{"compound": "Hf6CuTeSe", "space_group": "P-6", "method": "SevenNet-l3i5 (machine-learned potential)", "lowest ω_opt(Γ) (< 0 if imaginary) [cm^-1]": 55.19}
{"compound": "Cs2BaTe2", "space_group": "Ibam", "method": "PET-OMAD-S+D3(BJ) (machine-learned potential)", "lowest ω_opt(Γ) (< 0 if imaginary) [cm^-1]": 18.88}
{"compound": "Zr3Ir2RhGa3", "space_group": "P-62m", "method": "PET-MAD-S 1.6 (machine-learned potential)", "remark": "doubtful: it relaxed to a cell whose proportions differ from the given one's by over 8%", "lowest ω_opt(Γ) (< 0 if imaginary) [cm^-1]": 111.7}
{"compound": "TiCo3CuAl", "space_group": "Amm2", "method": "MACE-MPA-0 (machine-learned potential)", "lowest ω_opt(Γ) (< 0 if imaginary) [cm^-1]": 86.09}
{"compound": "HfPt2S6", "space_group": "P-31m", "method": "rev-vdW-DF2", "lowest ω_opt(Γ) (< 0 if imaginary) [cm^-1]": -59.47}
{"compound": "ScTi3Co8", "space_group": "R3m", "method": "MACE-MPA-0 (machine-learned potential)", "lowest ω_opt(Γ) (< 0 if imaginary) [cm^-1]": 58.77}
{"compound": "ordered LaCd3Si0.5Ge0.5", "space_group": "Amm2", "method": "PET-OMat-S (machine-learned potential)", "lowest ω_opt(Γ) (< 0 if imaginary) [cm^-1]": 35.10}
{"compound": "YNbNi2Sn2", "space_group": "R3m", "method": "MACE-MPA-0 (machine-learned potential)", "lowest ω_opt(Γ) (< 0 if imaginary) [cm^-1]": 98.79}
{"compound": "Pd2In3Bi", "space_group": "Fmm2", "method": "DFT-HSE06", "lowest ω_opt(Γ) (< 0 if imaginary) [cm^-1]": 67.12}
{"compound": "MgGeO3", "space_group": "Pbca", "system": "(001)-plane biaxial strain: -1.5%", "method": "DFT-r2SCAN", "lowest ω_opt(Γ) (< 0 if imaginary) [cm^-1]": 59.00}
{"compound": "Ca2IrO4", "space_group": "I4/mmm", "method": "DFT-PBEsol", "lowest ω_opt(Γ) (< 0 if imaginary) [cm^-1]": -104.1}
{"compound": "Y3RuSn3Ge2", "space_group": "P-62m", "method": "PET-MAD-S 1.6 (machine-learned potential)", "lowest ω_opt(Γ) (< 0 if imaginary) [cm^-1]": 83.54}
{"compound": "Co3Ir2Si5", "space_group": "P4/mmm", "method": "PET-OMat-S (machine-learned potential)", "lowest ω_opt(Γ) (< 0 if imaginary) [cm^-1]": -25.98}
{"compound": "BiSbOS2", "space_group": "P4/nmm", "method": "BEEF-vdW", "lowest ω_opt(Γ) (< 0 if imaginary) [cm^-1]": -167.0}
{"compound": "C18H10Te4", "space_group": "P-1", "system": "3 GPa", "method": "PET-OMat-S+D3(BJ) (machine-learned potential)", "lowest ω_opt(Γ) (< 0 if imaginary) [cm^-1]": 39.27}
{"compound": "cubic double perovskite Ba2UZnO6", "system": "(001)-plane biaxial strain: +3%", "method": "DFT-PBEsol", "lowest ω_opt(Γ) (< 0 if imaginary) [cm^-1]": -86.10, "average high-frequency dielectric constant": 4.883, "direction-averaged n(0)": 2.210}
{"compound": "Pb6ZnSTe6", "space_group": "R3m", "method": "PET-OMAD-S (machine-learned potential)", "lowest ω_opt(Γ) (< 0 if imaginary) [cm^-1]": 21.57}
{"compound": "C20H20F6O4PS12", "space_group": "P-1", "system": "3 GPa", "method": "r²SCAN+D3(BJ)", "lowest ω_opt(Γ) (< 0 if imaginary) [cm^-1]": 42.74}
{"compound": "SnGe5S2Se4", "space_group": "C2/m", "method": "PET-MAD-S 1.6 (machine-learned potential)", "lowest ω_opt(Γ) (< 0 if imaginary) [cm^-1]": -76.72}
{"compound": "C2H14F4O5TeZr", "space_group": "P-1", "method": "SevenNet-0+D3(BJ) (machine-learned potential)", "lowest ω_opt(Γ) (< 0 if imaginary) [cm^-1]": 41.73}
{"compound": "GaVO4", "space_group": "P1", "method": "PET-MAD-S 1.6+D3(BJ) (machine-learned potential)", "lowest ω_opt(Γ) (< 0 if imaginary) [cm^-1]": 73.72}
{"compound": "ordered Si0.5Sn0.5", "space_group": "P-3m1", "method": "GFN1-xTB (tight binding)", "lowest ω_opt(Γ) (< 0 if imaginary) [cm^-1]": 26.67}
{"compound": "TiNb11", "space_group": "Cmmm", "method": "PET-OMat-S (machine-learned potential)", "lowest ω_opt(Γ) (< 0 if imaginary) [cm^-1]": 93.00}
{"compound": "K2Na2PoSe", "space_group": "P4/nmm", "method": "DFT-HSE06", "lowest ω_opt(Γ) (< 0 if imaginary) [cm^-1]": 30.74}
{"compound": "MgY2Pd3", "space_group": "P4/mmm", "method": "DFT-PBEsol", "lowest ω_opt(Γ) (< 0 if imaginary) [cm^-1]": 71.06}
{"compound": "Sb4Te2S", "space_group": "R-3m", "method": "DFT (LDA)", "lowest ω_opt(Γ) (< 0 if imaginary) [cm^-1]": 39.27}
{"compound": "CoAu5Ga2Bi2", "space_group": "P3m1", "method": "MACE-MPA-0 (machine-learned potential)", "lowest ω_opt(Γ) (< 0 if imaginary) [cm^-1]": 18.04}
{"compound": "NiCu7", "space_group": "I4/mmm", "method": "DFT-PBEsol", "lowest ω_opt(Γ) (< 0 if imaginary) [cm^-1]": 136.4}
{"compound": "Nb15Cr", "space_group": "Cmmm", "method": "MACE-MPA-0 (machine-learned potential)", "lowest ω_opt(Γ) (< 0 if imaginary) [cm^-1]": 66.99}
{"compound": "CsHgAlP2", "space_group": "C2/m", "method": "PET-MAD-S 1.6 (machine-learned potential)", "lowest ω_opt(Γ) (< 0 if imaginary) [cm^-1]": 30.31}
{"compound": "Zr3C2N", "space_group": "Immm", "method": "PET-OMAD-S (machine-learned potential)", "lowest ω_opt(Γ) (< 0 if imaginary) [cm^-1]": 190.7}
{"compound": "C4H12Br4FeP", "space_group": "F-43m", "system": "(001)-plane biaxial strain: +2%", "method": "rVV10", "lowest ω_opt(Γ) (< 0 if imaginary) [cm^-1]": 38.32}